Q: What does HSE06 on r²SCAN geometries give for an added Ag atom in a-TiO2 (charge +1, mean over cells) (remark: not checked against measurements; a learned potential made the glass; a lower path may be missing)?
A: The effective migration barrier over 10 Å, measured from the lowest site is 1.73 eV.

Task: estimate the DD-PBE0 on r²SCAN geometries result for an added Y atom in a-LaAlO3 (charge +3, mean over cells) (remark: not checked against measurements; a learned potential made the glass).
Answer: effective migration barrier over 10 Å, measured from the lowest site 3.56 eV

Task: estimate the PBEsol on r²SCAN geometries result for an added Ag atom in a-In2O3 (charge +1, mean over cells) (remark: not checked against measurements; a learned potential made the glass; a lower path may be missing).
Answer: effective migration barrier over 10 Å, measured from the lowest site 1.56 eV

Task: estimate the PBEsol on r²SCAN geometries result for an added Rh atom in a-TiSi2O6 (charge 0, mean over cells) (remark: not checked against measurements; a learned potential made the glass).
Answer: effective migration barrier over 10 Å, measured from the lowest site 1.17 eV